DFT results

At the SCAN+rVV10 level, Mg2TeS (Cm, No. 8) shows an excess enthalpy over a mechanical mixture of P63mc MgTe and P63mc MgS of 56.27 meV per atom.